{"formula": "MgAg2Ga6", "sg": "P21/c", "xc": "r2SCAN", "ΔEf [eV per atom]": 0.05}
{"formula": "trigonal DyBaIO6", "sg": "P312", "xc": "r2SCAN", "ΔEf [eV per atom]": -2.08}
{"formula": "triclinic FrNp3O9 (francium neptunium oxide)", "sg": "P-1", "xc": "r2SCAN+U", "ΔEf [eV per atom]": -2.91}
{"formula": "monoclinic MnInSn2S5 (manganese indium tin sulfide)", "sg": "P21", "xc": "r2SCAN+rVV10", "ΔEf [eV per atom]": -0.62}
{"formula": "C18H16N2S3", "sg": "C2/c", "xc": "r2SCAN+rVV10", "ΔEf [eV per atom]": -0.01}
{"formula": "tetragonal Tm-Co-In compound Tm2CoIn8", "sg": "P4/mmm", "xc": "r2SCAN", "ΔEf [eV per atom]": -0.35}
{"formula": "MnRh3Zn2", "sg": "Cmmm", "xc": "r2SCAN", "ΔEf [eV per atom]": -0.46}
{"formula": "orthorhombic PtCa2Ge2Si", "sg": "Fmmm", "xc": "r2SCAN", "ΔEf [eV per atom]": -0.82}
{"formula": "triclinic Er(ClO4)3·H2O", "sg": "P-1", "xc": "r2SCAN", "ΔEf [eV per atom]": -0.67}
{"formula": "cubic Ti-Cu-Zn compound TiCu2Zn", "sg": "Fm-3m", "xc": "r2SCAN", "ΔEf [eV per atom]": -0.19}
{"formula": "tetragonal Zr-Rh-Pt compound ZrRh2Pt", "sg": "P4/mmm", "xc": "r2SCAN", "ΔEf [eV per atom]": -0.91}
{"formula": "rhombohedral Na4YPu3S8 (sodium yttrium plutonium sulfide)", "sg": "R-3m", "xc": "r2SCAN", "ΔEf [eV per atom]": -1.99}